Simulation summary

r2SCAN+rVV10 predicts that a free-standing (-101) film of 8 cation layers cut from monoclinic (P21/c) Hf0.5Zr0.5O2 (Hf and Zr in alternate planes, with 1 × (O replaced by 2 F) on each face per 35 Å² cell) (remark: not checked against measurements) has a surface stress component parallel to the 5.21 Å lattice vector (positive = tensile) of 0.69 N/m, a tension-positive surface stress at right angles to the cell's 5.21 Å side of 2.09 N/m and an abs. shear surface stress (along the 5.21 Å cell axis) of 0.01 N/m.